{"compound": "Cl at an interstitial site in amorphous In-Zn oxide (In:Zn = 2:1 at. ratio)", "system": "Fermi level at the conduction band edge, relative to ½Cl2", "method": "DD-PBE0", "remark": "a learned potential made the glass; not checked against measurements", "standard deviation over sites of the formation energy (charge -1) [eV]": 0.35}
{"compound": "α-cristobalite SiO2(101) with 4.9 Q3 silanols per nm²", "system": "etch step (*CH2)2(*O)SiF + HF(g) + H2O(g) → (*CH2)(*O)SiF2 + *CH3 + H2O(g) (HF breaking the Si-C back bond, with H2O as the proton's relay; CH2 in place of two of the site's O neighbours), 1.63 nm² slab cell", "method": "transition-state theory on RPBE//r2SCAN+rVV10", "remark": "r2SCAN+rVV10 missed its lab check on barriers", "log10 of the rate constant of crossing the barrier in s⁻¹ (from the adsorbed state, 25 °C)": -29.5, "log10 of the rate constant of crossing the barrier in s⁻¹ (from the adsorbed state, 250 °C)": -11.8, "log10 of the rate constant of crossing the barrier in s⁻¹ (from the adsorbed state, 600 °C)": -2.3}
{"compound": "freestanding (110)-oriented monoclinic Hf0.5Zr0.5O2 (P21/c) thin film with a thickness of 8 cation layers", "system": "Hf and Zr alternating plane by plane, 2 surface O swapped for 2 F apiece on each side of a cell of area 38 Å²", "method": "r2SCAN+rVV10", "remark": "not checked against measurements", "mean bond length of O bound to 3 cations (at the face with the lower vacuum level) [Å]": 2.08, "mean Bader charge of O bound to 3 cations (at the face with the lower vacuum level) [e]": -1.30}
{"compound": "H loss from Si2H6* to give SiH3SiH2* and H* on Si-terminated C49-TiSi2(021) (a axis shortest, b axis longest)", "method": "rev-vdW-DF2", "remark": "this method missed its lab check", "activation barrier from the adsorbed reactant [eV]": 0.08, "energy of the transition state relative to the gas-phase reactant [eV]": -0.30}
{"compound": "clean copper (111) surface", "system": "reaction Hf(NMe2)4 → C8H23HfN4* + H* (by C-H scission; Hf(NMe2)4 = tetrakis(dimethylamido)hafnium) at a full inhibitor layer of butylphosphonic acid (bound by BuPO3H2 → PC4H10O3* + ½ H2; 5.4 per nm²), less one molecule per cell,, supercell area 1.48 nm², p_gas = 10 Pa", "method": "transition-state theory on rev-vdW-DF2//r2SCAN+rVV10", "remark": "not checked against measurements; a surface atom is drawn up, over an unknown barrier; from a constrained structure, not a true saddle; the inhibitors move aside, over an unknown barrier; the reference layer relaxed to a lower form; with estimated vibrations", "log10 of the rate constant of the reaction from the adsorbed state in s⁻¹ (250 °C)": -20.7}
{"compound": "thermal ALD of Mo on Mo(110) from MoO2(acac)2, then SiH(CH3)3", "system": "doses: 10 Pa for 2 s then 100 Pa for 10 s, with 5 s purges, acac: acetylacetonate", "method": "a mean-field microkinetic model on r2SCAN+rVV10//rev-vdW-DF2 (worse than guessing on published processes)", "remark": "this model missed its lab check; the model has no sink for the precursor's carbon, so any that stays limits growth; saturation is unsure, as dense layers rebuild the surface; no growth of Mo, with solid C favoured; that may be false, as this functional puts deposition too far uphill", "net Mo growth per cycle (100 °C) [atoms/nm²]": 0.00, "net Mo growth per cycle (200 °C) [atoms/nm²]": 0.00, "net Mo growth per cycle (300 °C) [atoms/nm²]": 0.00}
{"compound": "C on Si's site near the interface of nitrided SiO2 on 4H-SiC(11-20)", "system": "2.3 Å into the 4H-SiC from interface 2, at a site bonded to 3 C + 1 N", "method": "HSE06", "remark": "one site in one model", "net spin moment (charge state +1) [μB]": 1, "length of the C atom's shortest bond, to N (charge state +1) [Å]": 1.371, "intrinsic atomic orbital (IAO) charge of the C atom (charge state +1) [e]": 0.29, "largest Hirshfeld spin of one atom, on C (charge state +1) [μB]": 0.55}
{"compound": "bond cleavage in isolated TaO(OH)2⁻ giving TaO(OH)⁻ + OH", "method": "ωB97M-V//ωB97X-D3(BJ)", "remark": "not checked against measurements", "dissociation energy at 0 K [eV]": 5.47}
{"compound": "hexagonal Co", "space_group": "P6_3/mmc", "system": "free-standing (0001) slab, 1.39 nm thick,, [11-20] transport, 7 ML slab, 300 K", "method": "RPBE on rescaled PBEsol geometries", "remark": "not checked against measurements", "ballistic conductance per width (Fermi level shifted by -0.2 eV) [G₀/nm]": 19.4, "ballistic conductance per width (Fermi level shifted by -0.1 eV) [G₀/nm]": 20.6, "ballistic conductance per width (Fermi level shifted by +0.1 eV) [G₀/nm]": 20.1, "ballistic conductance per width (Fermi level shifted by +0.2 eV) [G₀/nm]": 21.3}
{"compound": "La–Gd co-doped polar o-phase Hf0.5Zr0.5O2 (Pca2_1) with La on 3.12% and Gd on 3.12% of cation sites, compensated by vacancies on 1.56% of O sites", "system": "zero external stress, one Hf15Zr15LaGdO63 SQS supercell, one domain, index 1 for the long axis and 3 for the polar axis, pointing along P relative to fluorite", "method": "r2SCAN+rVV10", "remark": "not checked against measurements", "elastic constant C11 [GPa]": 371, "elastic constant C22 [GPa]": 368, "elastic constant C33 [GPa]": 366, "elastic constant C23 [GPa]": 119, "elastic constant C13 [GPa]": 112, "elastic constant C12 [GPa]": 144}
{"compound": "clean tungsten (110) surface", "system": "trimethylaluminium adsorbed on a full inhibitor layer of aniline (bound by aniline → C6H6N* + ½ H2; 2.0 per nm²), in-plane cell area 1.48 nm²", "method": "r2SCAN+rVV10", "shortest distance from the molecule's Al to the surface's W [Å]": 2.75, "height of the precursor's Al above the undisturbed layer's top heavy atom [Å]": -0.1}
{"compound": "CHCHC* dissociation to CCHC* + H* on CH3C/Rh(111) with 4.0 CH3C species/nm²", "system": "slab cell with a surface area of 1.01 nm²", "method": "harmonic transition-state theory on optB88-vdW//rev-vdW-DF2", "remark": "the same calculation in rev-vdW-DF2 missed its lab check on clean surfaces' barriers", "log10 of the forward rate constant in s⁻¹ (200 °C)": 6.3, "log10 of the forward rate constant in s⁻¹ (300 °C)": 7.5, "log10 of the forward rate constant in s⁻¹ (400 °C)": 8.3, "log10 of the backward rate constant in s⁻¹ (300 °C, per site at unit coverages)": 7.8}